{"compound": "Hg2InBi5", "space_group": "Cm", "method": "r2SCAN+rVV10", "calculated VBM–CBM gap [eV]": 0.00}